First-principles data

LiNbO3-type zinc metastannate
functional: r²SCAN+rVV10
density: 6.91 g/cm³
energy above competing phases: 22 meV/atom
cohesive energy: 4.56 eV/atom

CaLaMgTaO6 in Pc, no. 7
functional: DFT-r2SCAN
calculated least direct gap: 4.72 eV

SnGe4O9 in C2, no. 5
functional: DFT-HSE06
net moment: 0.00 μB/atom

YAgSnSb in P4/nmm, no. 129
functional: DFT-r2SCAN
density: 7.46 g/cm³
energy above competing phases: 101 meV/atom
cohesive energy: 3.80 eV/atom
states at Fermi level: 0.43 per eV per atom